{"formula": "W2Sr3O9", "sg": "C2/c", "case": "neutral O vacancy (VO), O-rich limit", "xc": "HSE06", "defect formation enthalpy ΔHf [eV]": 5.16}
{"formula": "Cd3I5", "sg": "C2/m", "case": "neutral Cd vacancy (VCd), Cd-rich limit", "xc": "r²SCAN+rVV10", "defect formation enthalpy ΔHf [eV]": 0.87}
{"formula": "Re3ScN6", "sg": "P6322", "case": "neutral N vacancy (VN), N-rich limit", "xc": "r2SCAN", "defect formation enthalpy ΔHf [eV]": 2.01}
{"formula": "Zr3Ti6SbO20", "sg": "P1", "case": "neutral Ti vacancy, Ti-rich", "xc": "r2SCAN", "defect formation enthalpy ΔHf [eV]": 7.46}
{"formula": "In3Pt2", "sg": "P-3m1", "case": "neutral Pt vacancy (VPt), Pt-rich limit", "xc": "r2SCAN", "defect formation enthalpy ΔHf [eV]": 0.20}
{"formula": "Zr2MgCaN4", "sg": "R3m", "case": "neutral N vacancy (VN), N-rich limit", "xc": "r2SCAN", "defect formation enthalpy ΔHf [eV]": 2.74}
{"formula": "Al2Be2MgN4", "sg": "P-3m1", "case": "neutral N vacancy (VN), N-rich limit", "xc": "r2SCAN", "defect formation enthalpy ΔHf [eV]": 5.58}
{"formula": "Sn2CaTe3", "sg": "I4/mmm", "case": "neutral Ca vacancy (VCa), Ca-rich limit", "xc": "r2SCAN", "defect formation enthalpy ΔHf [eV]": 3.59}
{"formula": "cubic BaZrO3", "sg": "Pm-3m", "case": "neutral O vacancy, O-rich", "xc": "r2SCAN", "defect formation enthalpy ΔHf [eV]": 7.01}
{"formula": "Pt2OsSb2As2Te2", "sg": "Pbca", "case": "neutral Sb vacancy (VSb), Sb-rich limit", "xc": "r²SCAN+rVV10", "defect formation enthalpy ΔHf [eV]": 3.61}
{"formula": "Ac2Si2S7", "sg": "P-1", "case": "neutral Si vacancy (VSi), Si-rich limit", "xc": "r2SCAN", "defect formation enthalpy ΔHf [eV]": 3.03}
{"formula": "V9NiO15", "sg": "P-1", "case": "neutral O vacancy (Vac(O)), O-rich limit", "xc": "r2SCAN", "defect formation enthalpy ΔHf [eV]": 5.19}
{"formula": "NbO5As", "sg": "P4/n", "case": "neutral O vacancy (VO), O-rich limit", "xc": "r2SCAN", "defect formation enthalpy ΔHf [eV]": 2.47}
{"formula": "BaBPO5 (barium borophosphate)", "sg": "P3221", "case": "neutral B vacancy (VB), B-rich limit", "xc": "r2SCAN", "defect formation enthalpy ΔHf [eV]": 9.19}
{"formula": "Zn3(BO3)2 (zinc orthoborate)", "sg": "Pnnm", "case": "neutral O vacancy (VO), O-rich limit", "xc": "r2SCAN", "defect formation enthalpy ΔHf [eV]": 5.68}
{"formula": "Cu2Ge2WSe4S4", "sg": "P-42m", "case": "neutral Cu vacancy (VCu), Cu-rich limit", "xc": "r2SCAN", "defect formation enthalpy ΔHf [eV]": 1.23}